DFT results

Within DFT (r2SCAN), a single C atom inserted into amorphous Ru37Ta37N26 (in one cell, at the most stable site, with nearby atoms Ru 2.04, Ta 2.15, Ru 2.17, Ta 2.18, Ta 2.20, Ta 2.29 Å away, without zero-point energy) (remark: not checked against measurements; a learned potential made the glass) is found to have a per-atom solution energy at the ground-state site, relative to diamond of -0.38 eV. Within HSE06 ΔSCF on r²SCAN geometries, a Zn atom (neighbours O at 1.89, 1.95, 2.02 and 2.06 Å; nearest metal In at 3.03 Å; 2.35 Å from the defect) at interstitial H (charge +1; as a hydroxyl; nearest metals Zn at 2.4 Å, Zn at 2.4 Å, In at 2.7 Å, In at 2.9 Å and Ga at 3.0 Å) in amorphous indium gallium zinc oxide with an atomic ratio of In:Ga:Zn = 3:1:1 (remark: not checked against measurements; a learned potential made the glass; without the cell's charged background, about 0.2 eV higher per unit of positive charge) is found to have a zinc 2p core-level binding energy minus its mean value in the film without defects of 0.28 eV. hexagonal ZnO (P63mc) with V substituting for 6.25% of the Zn atoms (2.6×10²¹ cm⁻³) (neutral dopants arranged periodically, fixed undoped r2SCAN cell, without spin-orbit interaction) was studied in LAK on r²SCAN geometries (remark: not checked against measurements), where its centroid of the second-lowest majority-spin V d band in the conduction band, measured from the valence band maximum equals 3.86 eV, its lowest energy of the second-lowest majority-spin V d-like level lying in the conduction band, measured from the valence-band maximum equals 3.72 eV, its top of the second-lowest majority-spin V d level in the conduction band above the valence band edge equals 4.21 eV, its occupation of the second-lowest majority-spin V d level in the CB equals 0.0 % and its V site projection of the second-lowest spin-majority V d-derived conduction-band state equals 71 %. Y at the Sn position in rutile SnO2 (charge +1, spin 1, about C2v symmetry, nucleus: Sn with 6 O at 2.06 to 2.07 Å, 3.7 Å from the atom with the most spin, mean of 2 alike) was studied in PBEsol on HSE06 geometries (remark: not a gapped ground state in this method), where its N↑ − N↓ in the atom's Voronoi cell equals -0.001 electrons. AlP (F-43m) with Mg on 3.12% of the Al sites (7.6×10²⁰ cm⁻³) (periodic array of neutral dopants, at the undoped r2SCAN lattice, no spin-orbit coupling) was studied in TASK on r²SCAN geometries (remark: not checked against measurements), where its valence band maximum relative to the Fermi level equals 0.109 eV and its height of the conduction-band minimum (CBM) above the Fermi energy equals 2.566 eV. Y solute at the Σ11 (332)/[1-10] symmetrical tilt grain boundary of bcc Mo (ground-state solute position, one solute per 0.93 nm² of boundary) was studied in DFT (r2SCAN), where its nearest Mo neighbor distance of the Y solute equals 2.85 Å, its Q_Bader(Y solute) equals 1.39 e and its Voronoi volume of the Y solute equals 19.7 Å3. A regular Si-Si bond with added Cl (charge 0; spin moment 1 μB; 1.0 Å into the Si from the interface; nearest its centre are Si at 0.9 Å, Cl at 1.7 Å and Si at 1.9 Å) in a stack of model structure 2 for the SiO2-on-Si(001) system was studied in PBEsol on HSE06 geometries (remark: atoms' shifts narrowly missed their lab check; one small model of the interface; the named bond stays whole, and another breaks), where its defect-induced Si 2p BE shift in the initial-state approximation (one atom, 5.5 Å from the defect center) equals 0.05 eV. Within r²SCAN on HSE06 geometries, Li on Zr's site in monoclinic ZrO2 (space group P21/c) (charge -2, spin 1/2, about C1 symmetry, nucleus: O with 2 Zr at 2.17 to 2.23 Å and 1 Li at 2.18 Å, with the most spin) (remark: this charge is never the stable one) is found to have a C_Q(¹⁷O) of -14.6 MHz and a N↑ − N↓ in the atom's Voronoi cell of 0.836 electrons. An N atom (bonded to 2 C and Hf; one of 3 alike) of intact adsorbed Hf(NEtMe)4 on amorphous SiO2 with a surface fluorine density of 4.1 nm⁻² (adsorption density 0.69 nm⁻²) was studied in r²SCAN ΔSCF on r²SCAN+rVV10 geometries (remark: its lab check passed, but had no case like this; one small patch, and a learned potential made the glass; the surface is metastable, as it has a lower form), where its N 1s binding energy (referenced to the vacuum level of the adsorbate-free surface, calibrated to one measured line) equals 403.35 eV. a regular Si-Si bond with added H and F near the interface of SiO2 on Si0.75Ge0.25(001) strained to Si (1.6 Å into the Si0.75Ge0.25 from interface 1) was studied in DFT (r2SCAN) (remark: one site in one model; its depth differs with its charge; not checked against measurements), where its energy released on binding free H and F atoms, with the system held at charge 0 throughout equals 7.09 eV, its binding energy (positive if bound) relative to a free H atom and a free F atom (Fermi level at the VBM of Si0.75Ge0.25) equals 7.09 eV, its binding energy (positive if bound) relative to a free H atom and a free F atom (Fermi level at mid-gap of Si0.75Ge0.25) equals 7.09 eV and its binding energy (positive if bound) relative to a free H atom and a free F atom (Fermi level at the CBM of Si0.75Ge0.25) equals 7.09 eV. Within DFT (r2SCAN), diffusion of interstitial Sn in Nb2N (space group P-31m, #162) is found to have a q_Bader(Sn) at the transition state of -0.50 e, a local magnetic moment on Sn in the transition state of 0 μ_B, a defect relaxation volume in the saddle-point configuration of 22.5 Å3, a nearest tin-niobium distance at the transition state of 2.41 Å and a nearest tin-nitrogen distance at the transition state of 2.80 Å. Within r²SCAN ΔSCF on r²SCAN+rVV10 geometries, an N atom (bonded to 2 C and Al; accepting an H bond from O) of intact adsorbed Al(NMe2)3 on silicon (100) surface (2×1) whose dimers each carry one hydrogen atom and one OH group, with all the groups on the same side of the row (adsorption density 0.85 nm⁻²) (remark: its lab check passed, but had no case like this; the surface is metastable, as it has a lower form; at best metastable, as a reacted form is lower) is found to have a N 1s binding energy (referenced to the vacuum level of the adsorbate-free surface, calibrated to one measured line) of 402.37 eV.